First-principles data

Ir15Ta3Er2 (P4/mmm, #123), species: O2 | DFT (r2SCAN) | energy released on O2 uptake 9.55 eV per molecule | O2 mass uptake (step 1) 1.3 %
α-WC, species: O2, start: crystal | DFT (r2SCAN) | energy released on O2 uptake 6.03 eV per molecule | O2 mass uptake (step 1) 22.2 %